DFT results

a free-standing (111) slab of polar orthorhombic (Pca21) ZrO2 with 5 cation layers (polar axis c, with 1 × (NH2⁻ added on the positive face and H⁺ added on the negative face) per 46 Å² cell) was studied in r²SCAN+rVV10 (remark: not checked against measurements), where its mean M–(μ_2-O) bond distance on the face with negative bound charge equals 2.01 Å, its average Bader charge of O bonded to 2 cations at the negative polar face equals -1.28 e, its mean M–(μ_3-O) bond distance on the face with negative bound charge equals 2.16 Å, its average Bader charge of O bonded to 3 cations at the negative polar face equals -1.34 e, its mean M–(μ_4-O) bond distance on the face with negative bound charge equals 2.19 Å and its average Bader charge of O bonded to 4 cations at the negative polar face equals -1.34 e.
a free-standing (111) slab of polar orthorhombic (Pca21) HfO2 with 2 cation layers (polar axis c, bare) was studied in r²SCAN+rVV10 (remark: not checked against measurements), where its mean M–(μ_2-O) bond distance on the face with negative bound charge equals 1.98 Å, its average Bader charge of O bonded to 2 cations at the negative polar face equals -1.25 e, its mean M–(μ_3-O) bond distance on the face with negative bound charge equals 2.13 Å, its average Bader charge of O bonded to 3 cations at the negative polar face equals -1.33 e, its mean M–(μ_4-O) bond distance on the face with negative bound charge equals 2.18 Å and its average Bader charge of O bonded to 4 cations at the negative polar face equals -1.31 e.
a free-standing (011) slab of polar orthorhombic (Pca21) Hf0.5Zr0.5O2 with 8 cation layers (polar axis c, Hf and Zr in alternate planes, with 1 × (Cl⁻ added on the positive face and H⁺ added on the negative face) per 37 Å² cell) was studied in r²SCAN+rVV10 (remark: not checked against measurements), where its mean M–(μ_2-O) bond distance on the face with negative bound charge equals 2.06 Å, its average Bader charge of O bonded to 2 cations at the negative polar face equals -1.31 e, its mean M–(μ_3-O) bond distance on the face with negative bound charge equals 2.12 Å, its average Bader charge of O bonded to 3 cations at the negative polar face equals -1.31 e, its mean metal–OH distance for OH bonded to 2 metal atoms at the negative polar face equals 2.21 Å and its average Bader charge of OH coordinated to 2 cations on the negatively polarized surface equals -0.72 e.